First-principles data

With ωB97X-D3(BJ), we obtain for gaseous Mn(iPr-amd)2⁻ (septet, anion of: bis(N,N'-diisopropylacetamidinato)manganese) (remark: the ion is at best metastable) a minimum Mn–N distance between central atom and ligand of 2.150 Å, a maximum centre-to-ligand Mn–N distance of 2.454 Å, a smallest nitrogen–manganese–nitrogen angle of 58 degrees and a largest angle subtended at Mn by two N atoms of 144 degrees.